Simulation summary

HSE06 predicts that Si on Al's site in ScAl7N8 in Cm (an ordered alloy, on the 4b site with 4 N neighbours at a mean 1.89 Å) (remark: a lower state may be missing; a charge may not be stable; the host's gap may be too narrow; this method missed its lab check) has a charge-state transition level (0/+1) under the CBM of 0.19 eV and a charge-state transition level (-1/0) under the CBM of 0.11 eV. rev-vdW-DF2 predicts that H2 adsorbed on the Ru(10-15) surface at an ethylbenzene precoverage of 2.4 nm⁻² (1.69 nm² cell, PhEt: ethylbenzene) (remark: this method missed its lab check on clean surfaces; an adsorbed state may be short-lived; it may split as it lands) has a chemisorption or physisorption energy (negative if bound) of -0.08 eV. ωB97M-V/SMD//B3LYP-D4 with 12 explicit outer waters predicts that the deprotonation of aqueous [Au(C6H5N3)(H2O)3]³⁺ to give [Au(C6H5N3)(OH)(H2O)2]²⁺ and H⁺ (ligand, in any protonation state: benzotriazole) (remark: this method missed its lab check; the method's mean absolute error on like measurements is 1.6 log units) has a −log₁₀ Ka (T = 25 °C) of -4.7 and a standard molar Gibbs energy of reaction at 25 °C of -27.0 kJ/mol. rev-vdW-DF2 predicts that monolayer PtS2 on a polar monolayer of α-In2Se3-type Ga2Te3 (2×2 on √3×√3 cells, rotated by 30°, the polar layer strained to fit, as the polar layer's dipole switches from away from PtS2 to toward it) (remark: not checked against measurements; rough, as the gap is nearly or fully closed) has a shift of the electrostatic potential in the vacuum above relative to that in the vacuum below of 1.316 V and a change in the interlayer electrostatic potential offset (mean over PtS2 atoms minus mean over polar-layer atoms) of 0.594 V. PBEsol ΔSCF on r2SCAN+rVV10 geometries predicts that a Cl atom (bonded to Si, and to Hf of the surface) of intact adsorbed SiMe3Cl on clean (001)-oriented monoclinic HfO2 surface (surface coverage 0.95 nm⁻²) (remark: its lab check passed, but had no case like this; the surface is metastable, as it has a lower form; at best metastable, as a reacted form is lower; a bond of the surface opens) has a BE(Cl 2p3/2) relative to E_vac of the surface prior to adsorption (single-line experimental calibration) of 206.24 eV. HISS predicts that a vacant Al site close to the coherent, pseudomorphic Al0.25Ga0.75N/GaN(0001) interface (3.5 Å into Al0.25Ga0.75N from interface 2, the N-polarity (000-1) surface of GaN adjoining Al0.25Ga0.75N, 4 N first neighbours) (remark: one site in one model; a metastable level in HSE06; the defect moves or rebonds away from this site; a broken-symmetry spin state; the same calculation in HSE06 missed its lab check) has a trap energy ET − EV for the +2/+1 transition, with respect to the GaN valence band of 0.33 eV. r2SCAN+rVV10 gives the reaction Si-OH + HBr → Si-Br + H2O of one molecule with one Si-OH bond in amorphous SiO2 containing one OH for every six silicon atoms (simulated as Si36O75H6) (at one 1.61 Å bond picked for a low transition state, with the attacked Si bonded to 4 O, and the leaving O to 1 H and 1 Si at an angle of 125° to the bond, in the product) (remark: the glass is a bond-switching model) an atoms-in-molecules (AIM) charge on the Si undergoing attack of 3.16 e and a QTAIM charge of the molecule's Br atom of -0.69 e. LC-ωPBE-D3(BJ)/SMD//B3LYP-D4 gives H3PO4-mediated water attack that cleaves the Si–O bond of Si(CH3)(OH)2-OH (a molecular model of a low-κ organosilicate) in aqueous solution (extra explicit waters: 3, etchant: 1 M, mechanism: associative) (remark: this method missed its lab check) a largest free energy barrier at 25 °C measured from the reactants or any preceding minimum of 81.3 kJ/mol and a log10 of the per-bond transition state theory rate in s⁻¹ at 25 °C in 1 M etchant of -1.4. harmonic transition-state theory on RPBE//rev-vdW-DF2 gives the conversion of surface-bound CH3CH2OH to surface-bound CH2CH2OH and one H adatom on Mo(110) with acac preadsorbed at an areal density of 2.3 nm⁻² (1.75 nm² cell, acac: acetylacetonate) (remark: the layer has a lower arrangement that the search missed; any barrier to entering the layer is left out) a log10 of the reactive sticking coefficient at 300 °C, neglecting site blocking by the layer of -16.8. RPBE on rescaled rev-vdW-DF2 geometries gives the W_Ti defect 5.1 Å beneath the Si/Ti-terminated (210) surface of TiSi (b < c < a setting) (remark: the same calculation in rev-vdW-DF2 missed its lab check on pure metals) a reaction energy ΔE for host + W(s) → W-substituted host + Ti(s) of 1.33 eV. PBEsol on HSE06 geometries gives Mg on Ga's site next to Mn on Ga's site in wurtzite GaN in P63mc (charge +1, spin 1, about Cs symmetry, nucleus: Ga with 4 N at 1.92 to 2.03 Å, 3.2 Å from the atom with the most spin, mean of 2 alike) (remark: the isotropic part lacks core polarization) a ⁶⁹Ga isotropic hyperfine coupling of 26.3 MHz and an axial hyperfine coupling constant b of ⁶⁹Ga (with A∥ = a + 2b) of 2.46 MHz. transition-state theory with Eckart tunneling on ωB97M-V//ωB97X-D3(BJ) predicts that the reaction of Co(acac)2 with BCl3 in the gas phase to give Co(acac)Cl and BCl2OC(CH3)(CHC(CH3)(O)) (acac: acetylacetonate) (remark: not checked against measurements; overstated, as the saddle lies below the reactants) has a common logarithm of the limiting high-pressure reaction probability per collision at 100 °C of -1.3, a common logarithm of the limiting high-pressure reaction probability per collision at 200 °C of -2.2, a common logarithm of the limiting high-pressure reaction probability per collision at 300 °C of -2.8 and a common logarithm of the limiting high-pressure reaction probability per collision at 400 °C of -3.1.